Simulation summary

Crystal & Symmetry & Case & Functional & Remark & Result \\
\hline
interstitially incorporated Ir in H-containing amorphous SiOCN (11% H) & - & q = +1, E$_F$ = E$_g$/2 above the VBM, average of the lowest-energy sites of all cells & DD-PBE0 on r2SCAN geometries & not checked against measurements; the glass is a bond-switching model & formation energy with μ_Ir set to the energy of an isolated Ir atom -2.74 eV \\
a parallel bilayer of CdI2-type PbBr2 sliding from AbC AbC to AbC BcA stacking & - & sites lettered from the bottom, anions in capitals & rev-vdW-DF2 & not checked against measurements; sensitive to the choice of valence shells & AbC AbC-stacked interlayer binding energy 10.80 meV Å⁻²; barrier to interlayer sliding from the AbC AbC stacking order 20.72 meV per unit cell; energy barrier per unit area for interlayer sliding away from AbC AbC stacking 1.251 meV Å⁻²; sliding activation energy out of AbC BcA stacking 18.85 meV per unit cell; interlayer shear strength τ$_s$ out of AbC AbC stacking 256 MPa \\
silicon–carbon bond rupture by HF together with a second HF in water for the Si(OSiH$_3$)(OH)$_2$–CH$_3$ cluster representing a low-k organosilicate & - & explicit solvation by 3 extra waters, 1 molar etchant in preassociated form, associative channel & ωB97M-V/SMD//B3LYP-D4 & this method missed its lab check & gas-phase electronic term ΔE‡_gas of the Gibbs energy of activation at 25 °C 91.3 kJ/mol; continuum solvation contribution to the Gibbs energy of activation at 25 °C 5.5 kJ/mol; ΔZPE term of the free-energy barrier ΔG‡ at 25 °C 11.6 kJ/mol; finite-temperature enthalpy correction to the Gibbs free energy barrier (without ZPVE) at 25 °C -5.8 kJ/mol; activation entropy term −TΔS‡ at 25 °C 68.3 kJ/mol \\
hydroxylated monoclinic HfO$_2$($\bar{1}$11) with terminal and bridging OH densities of 2.3 and 2.3 nm⁻² respectively & - & band of the antisymmetric Hf-O stretch of O bonded to two Hf and Ru (mixed with the antisymmetric Hf-O stretch of O bonded to three Hf and Ru; Ru-C stretch of CH bonded to two C and Ru; one mode per cell) at the reacting site after the step O-H* + RuCp2 → O-Ru(C5H5)* + CpH, 1.3 nm² surface cell & r2SCAN+rVV10 & the product may have lower forms; less sure, as it couples to atoms that were held & proportion of the band due to the named motion 38 % \\
free-standing (001) slab of polar orthorhombic (Pca21) Hf$_{0.5}$Zr$_{0.5}$O$_2$ with 6 cation layers & - & P along c, Hf and Zr in alternate planes, 1×2 periodicity, 2 OH⁻ on the positive polar surface and 2 H⁺ on the negative polar surface, doping 2 Sc_Hf and 1 V_O per 53 Å², dopant sites in the central layers & PBEsol on r2SCAN+rVV10 geometries & not checked against measurements; includes a rearrangement of a face; sensitive to the arrangement of H; its sign can depend on which middle layer the dopants took & dopant-induced shift in the vacuum-level step ΔE$_{vac}$ (P+ surface minus P− surface) -1.19 eV \\
HfSiO4 & I41/amd & Co on Hf's site, charge 0, spin 5/2, about Cs symmetry, nucleus: O with 1 Si at 1.62 Å, 1 Co at 2.10 Å and 1 Hf at 2.10 Å, 2.1 Å from the atom with the most spin, mean of 2 alike & r2SCAN on HSE06 geometries & in a test radical the isotropic part was over 25% off the all-electron value & isotropic hyperfine parameter a for ¹⁷O -12.2 MHz; electron–nuclear dipolar coupling constant T for ¹⁷O (A∥ = A$_{iso}$ + 2T) -5.34 MHz \\
Si-site C near the boundary between SiO$_2$ and polar-face 4H-SiC & - & 0.9 Å into the amorphous SiO2 from interface 2, the C face, (000-1), of 4H-SiC against SiO2, at a site bonded to 1 C + 3 O & HISS & one site in one model; shallow levels aren't counted & stable charge state across the 4H-SiC band gap 0.00 e \\
interstitial hydrogen in amorphous indium germanium oxide (In:Ge = 5:1) & - & charge -1, hydroxyl O bonded to In at 2.21, 2.21 and 2.27 Å, next O at 1.48 Å from H & r²SCAN & a learned potential made the glass; this method's wavenumbers just missed their lab check & harmonic O-H stretching frequency 2339 cm-1; O–H bond length 1.038 Å; net Bader charge of H 0.62 e \\
polar orthorhombic (Pca21) HfO2 with La on 6.25% of the cation sites and V on 6.25% of the cation sites & - & stress-free, one quasi-random Hf28La2V2O64 cell, uniform polarization reversal through the tetragonal structure & r2SCAN+rVV10 & the tetragonal structure is distorted & V‡ per cation site 34.13 Å³; calculated band gap (at the transition state) 2.4 eV \\
Cl on O's site in amorphous Ga-Zn oxide (Ga:Zn = 1:2) & - & - & DD-PBE0 & a learned potential made the glass; not checked against measurements; a lower hop is often missed; one hop doesn't show how mobile it is & σ$_{site}$ of the lowest single-jump barrier for Cl migration, charge +1 0.55 eV \\
corundum (Al$_2$O$_3$) & - & Ga$_{Al}$–C$_{Al}$, charge 0, spin 1/2, about C1 symmetry, nucleus: Al with 6 O at 1.75 to 2.17 Å, 3.15 Å from the atom with the most spin, mean of 2 alike & r2SCAN on HSE06 geometries & this charge is never the stable one & atomic spin population (Voronoi partitioning) 0.007 electrons \\
Ga-Zn-O in the amorphous phase (Ga:Zn at. ratio 2:1) & - & Ga atom (bonded to 4 O; 3.98 Å from the defect) at interstitial H (charge -1; as a hydroxyl; nearest metals Ga at 2.4 Å, Ga at 2.4 Å, Ga at 2.6 Å, Ga at 2.9 Å and Ga at 3.0 Å) & LAK on r2SCAN geometries & such values missed their lab check; a learned potential made the glass; metals trap two of the electrons; includes a lasting rearrangement of the glass & ⁷¹Ga C_Q -15.6 MHz \\